{"formula": "Mo (molybdenum)", "sg": "Im-3m", "case": "S at an interstitial site (Sᵢ), H₂S and H₂ partial pressures of 1 bar each, compound formation neglected", "xc": "PBEsol on rescaled r²SCAN geometries", "remark": "not checked against measurements", "log10 of the equilibrium concentration of dissolved S in atoms per host atom at 100 °C": -54.6, "log10 of the equilibrium concentration of dissolved S in atoms per host atom at 400 °C": -31.4, "log10 of the equilibrium concentration of dissolved S in atoms per host atom at 800 °C": -20.5}
{"formula": "Ir (iridium)", "sg": "Fm-3m", "case": "S bound to a monovacancy, vacancies in thermal equilibrium, S₂ partial pressure of 1 bar, neglecting compound formation", "xc": "PBEsol on rescaled r²SCAN geometries", "remark": "not checked against measurements", "log10 of the equilibrium concentration of dissolved S in atoms per host atom at 100 °C": -23.4, "log10 of the equilibrium concentration of dissolved S in atoms per host atom at 400 °C": -14.7, "log10 of the equilibrium concentration of dissolved S in atoms per host atom at 800 °C": -10.5}
{"formula": "Rh (elemental rhodium)", "sg": "Fm-3m", "case": "S at an interstitial site (Sᵢ), S₂ partial pressure of 1 bar, provided no compound precipitates", "xc": "RPBE on rescaled r²SCAN geometries", "remark": "not checked against measurements", "log10 of the equilibrium concentration of dissolved S in atoms per host atom at 100 °C": -23.4, "log10 of the equilibrium concentration of dissolved S in atoms per host atom at 400 °C": -15.4, "log10 of the equilibrium concentration of dissolved S in atoms per host atom at 800 °C": -11.6}
{"formula": "TiAl (titanium monoaluminide)", "sg": "P4/mmm", "case": "S at an interstitial site (Sᵢ), H₂S and H₂ partial pressures of 1 bar each, compound formation neglected", "xc": "r²SCAN+rVV10 on rescaled r²SCAN geometries", "remark": "not checked against measurements; run without spin, though r2SCAN would give the crystal moments", "log10 of the equilibrium concentration of dissolved S in atoms per host atom at 100 °C": -9.2, "log10 of the equilibrium concentration of dissolved S in atoms per host atom at 400 °C": -6.5, "log10 of the equilibrium concentration of dissolved S in atoms per host atom at 800 °C": -5.2}
{"formula": "W (wolfram)", "sg": "Im-3m", "case": "S at an interstitial site (Sᵢ), H₂S and H₂ partial pressures of 1 bar each, compound formation neglected", "xc": "RPBE on rescaled r²SCAN geometries", "remark": "not checked against measurements", "log10 of the equilibrium concentration of dissolved S in atoms per host atom at 100 °C": -85.7, "log10 of the equilibrium concentration of dissolved S in atoms per host atom at 400 °C": -48.6, "log10 of the equilibrium concentration of dissolved S in atoms per host atom at 800 °C": -31.3}